First-principles data

When an O atom (bonded to 3 Ga; 3.55 Å from the defect) at interstitial H (charge -1; as a hydroxyl; nearest metals Ga at 2.4 Å, Ga at 2.6 Å, Ga at 2.7 Å, Ga at 2.7 Å and Ga at 2.8 Å) in indium gallium oxide (amorphous, 1 In per 5 Ga) is calculated with r2SCAN (remark: such values missed their lab check; a learned potential made the glass; metals trap two of the electrons, and in HSE06 such forms are almost never as stable as charge +1), the quadrupole coupling C_Q of ¹⁷O is 4.16 MHz and the field-gradient asymmetry η is 0.29.
When an O atom (bonded to 3 In and 1 Ga; 3.26 Å from the defect) at an O vacancy with one H 2.2 Å away (charge -1; as H on metal; the missing O was bonded to 2 In and 1 Zn; the metals nearest to the vacant site are In at 1.6 Å, Zn at 1.7 Å, In at 2.4 Å, Ga at 3.3 Å and In at 3.5 Å) in amorphous oxide with a metal composition of In:Ga:Zn = 3:1:1 is calculated with LAK on r2SCAN geometries (remark: such values missed their lab check; a learned potential made the glass; it may ionize in a larger cell; metals trap two of the electrons, and in HSE06 such forms are almost never as stable as charge +1), the quadrupole coupling C_Q of ¹⁷O is -2.07 MHz.
When an O atom (bonded to 1 In and 3 Ga; 2.80 Å from the defect) at an O vacancy with one H 2.8 Å away (charge -1; as H on metal; the missing O was bonded to 3 In; the metals nearest to the vacant site are In at 1.9 Å, In at 2.0 Å, In at 2.5 Å, In at 3.1 Å and In at 3.2 Å) in amorphous oxide with a metal composition of In:Ga:Zn = 4:2:3 is calculated with LAK on r2SCAN geometries (remark: such values missed their lab check; a learned potential made the glass; metals trap two of the electrons, and in HSE06 such forms are almost never as stable as charge +1), the quadrupole coupling C_Q of ¹⁷O is -3.43 MHz.
When an O atom (bonded to 1 Ga and 3 Zn; 2.92 Å from the defect) at an O vacancy with one H 2.2 Å away (charge -1; as H on metal; the missing O was bonded to 1 Ga and 3 Zn; the metals nearest to the vacant site are Ga at 1.5 Å, Zn at 1.7 Å, Zn at 1.8 Å, Zn at 2.0 Å and Ga at 3.3 Å) in amorphous Ga-Zn oxide (Ga:Zn = 1:1) is calculated with LAK on r2SCAN geometries (remark: such values missed their lab check; a learned potential made the glass; metals trap two of the electrons), the quadrupole coupling C_Q of ¹⁷O is 2.15 MHz.